compound  symmetry  case  functional  remark  result
a free-standing (0001) film of 7 cation layers cut from α (corundum, R-3c) Al2O3  -  indexed on a 4.8 × 4.8 × 13.0 Å cell, 2×2 cell, bare, doped with 2 N for O and 1 O vacancy per 78 Å² cell, dopants in the second cation layer  r²SCAN on r²SCAN+rVV10 geometries  the same calculation in r2SCAN+rVV10 missed its lab check; includes a move of the O vacancy to the surface  E_seg relative to the film center (negative favors segregation) -0.980 eV per N
amorphous SiO2 surface model (OH coverage = 4.1 nm⁻²)  -  band of the Si-O stretch of OH bonded to Si (mixed with the motion of the slab's own bonds; the lower in wavenumber of 2 such; 4 modes per cell) at the reacting site before the step O-H* + O-Ru(C5H5)* → (O)2Ru* + CpH (earlier: RuCp2 binds at O-H and loses Cp as CpH), 1.5 nm² per periodic cell  r²SCAN+rVV10  not checked against measurements; one small patch, and a learned potential made the glass  out-of-plane IR intensity per cell 90 km/mol
m-hafnium(IV) oxide  -  tungsten–silicon complex (WHf–SiHf), charge -1, spin 1/2, about C1 symmetry, nucleus: O with 1 Si at 1.67 Å and 2 Hf at 2.11 to 2.19 Å, 4.89 Å from the atom with the most spin  r²SCAN on HSE06 geometries  may be spin-contaminated  ¹⁷O quadrupole coupling constant -3.20 MHz; Voronoi atomic spin population ρ -0.050 electrons
diamond cubic elemental silicon  -  selenium–gold complex (SeSi–AuSi), total magnetization (μB): 2 for q = +1, 1 for q = 0  DD-r²SCAN  the spin is unsure; from an extrapolated curve; such barriers missed their lab check, and real ones can be far lower  classical electron-capture energy barrier from the crossing of the configuration-coordinate curves, initial charge +1 0.45 eV; classical hole capture barrier at charge 0 from the configuration coordinate diagram 0.22 eV
Si-C bond oxidation of SiF3-CH2SiH3 (cluster model for SiC or SiCO) by aqueous HO2⁻  -  extra explicit H2O: 3, etchant: 1 mol/L, reaction type: multistep oxidation  DLPNO-CCSD(T)/CBS//B3LYP-D4 plus ωB97M-V/SMD solvation  this method missed its lab check; no saddle was found, so a constrained structure stands in for it; in ωB97M-V/SMD it lies below a neighboring minimum, so is no barrier from that side  ΔG of TS1 for Si-O bond formation at 25 °C with respect to the separate reactants 21.9 kJ mol⁻¹
divanadium nitride  P-31m  cadmium dopant on a nitrogen site (Cd_{N}), lowest-energy inequivalent site  PBEsol on r²SCAN geometries  not checked against measurements  Cd impurity formation energy, referenced to bulk Cd and N2 9.74 eV
Al(CH3)3Cl adsorbed on Al/Cu-terminated η2-CuAl (001) (b < c < a axis convention)  -  -  rev-vdW-DF2  this method missed its lab check  formation energy ΔEf with respect to solid aluminum and gaseous CH4, HCl and H2 -0.77 eV
wurtzite aluminium nitride  -  hydrogen–yttrium complex (H_{i}–Y_{Al}), defect charge -1, Cs point symmetry  r²SCAN  -  average distance between the defect H atom and 2 neighboring Al atoms 1.769 Å; total spin magnetic moment 0 μ_B